Crystal & Symmetry & Case & Theory & Remark & Result \\
\hline
Si(100)-(2×1), with one NH2 and one H on each dimer, and every NH2 on the same side of the row & - & Ga atom (bonded to 3 C, and to N of the surface) of intact adsorbed GaEt3, coverage 0.85 per nm² & PBEsol ΔSCF on r2SCAN+rVV10 geometries & its lab check passed, but had no case like this; its calibration, in a metal, may not carry over & Ga 2p3/2 BE (vs. E$_{vac}$ of the adsorbate-free surface, one-point calibration to experiment) 1119.87 eV \\
polar Pca2_1 Hf$_{0.5}$Zr$_{0.5}$O$_2$(001) slab between the N faces of two TiN(111) electrodes shorted together & - & 8 cation planes thick, ordered alloy, rock-salt TiN strained to fit the film, abrupt single-domain model, polarization counted from cubic fluorite, with 1 O added for each outermost cation at its top interface, polarized away from the top interface & TASK on r2SCAN+rVV10 geometries & not checked against measurements; an electrode reconstructed; sensitive to spin; an electrode reconstructed in the reference capacitor & Δ(E$_{CBM}$ − E$_F$) at the top interface relative to the stoichiometric termination 1.14 eV \\
SiH$_4$ on Co/Si-terminated CoSi(100) with 1.3 iPr-amd nm⁻² preadsorbed & - & 1.56 nm² cell, iPr-amd: N,N'-diisopropylacetamidinate & optB88-vdW//rev-vdW-DF2 & the same calculation in rev-vdW-DF2 missed its lab check on clean surfaces; it may split as it lands & E$_{ads}$ (negative if bound) -1.09 eV \\
cubic Ir & #225 & (111) cleavage with W replacing Ir atoms at the fracture plane, W coverage 3.91 atoms nm⁻² or 1 per 4 primitive 1×1 cells, no net cell charge, cleavage through a 2.22 Å interlayer gap, W on the relaxed free surface after separation & DFT (r2SCAN) & - & work function Φ (of the face with W) 5.45 eV \\
bare rutile SnO$_2$(110) & - & ordered monolayer of the sulfonic acid C12H26O3S (R-SO3H → RSO3* + H*, R = dodecyl, H* on a surface anion), coverage 4.66 molecules nm⁻², 2 per surface cell & optB88-vdW on rev-vdW-DF2 geometries & not checked against measurements; sensitive to the slab's thickness; not every molecule is bonded to the surface & per-molecule reaction energy ΔE$_r$ (from the uncoated surface and gaseous reactant, ΔE$_r$ < 0 favorable) -3.54 eV \\
hexagonal Ti$_2$AlC & #194 & fluorine trapped by the carbon vacancy, F in 6-fold Ti coordination & DFT (r2SCAN) & - & minimum F-Ti distance 2.21 Å; off-centre distance of fluorine from the closest ideal carbon site (vacated) 0.00 Å \\
4H-SiC(0001) surface whose top silicon atoms each carry one chemisorbed OH & - & Ti atom (in C6H18N3Ti; bonded to 3 N, and to O of the surface) of the adsorbed product of the step O-H* + Ti(NMe2)4 → O-Ti(NMe2)3* + HNMe2, at a coverage of 1.02/nm² & PBEsol ΔSCF on r2SCAN+rVV10 geometries & its lab check passed, but had no case like this; an idealized termination; its calibration, in a metal, may not carry over; the product may have lower forms; less sure for a transition metal in a compound & Ti 2p3/2 BE (vs. E$_{vac}$ of the adsorbate-free surface, one-point calibration to experiment) 460.94 eV \\
bixbyite In2O3 & Ia-3 & Mo on In's site next to a vacancy of In, on the In site with 6 O neighbours at a mean 2.18 Å and the In site with 6 O neighbours at a mean 2.19 Å, net spin 1 μB at charge +1 and 0 μB at charge 0 & HISS & one charge is never the lowest (negative U); the host also self-traps holes; such values missed their lab check & vertical emission energy for radiative hole capture at charge state 0 0.32 eV; vertical optical ionization energy, hole to the valence band, initial charge state +1 2.89 eV \\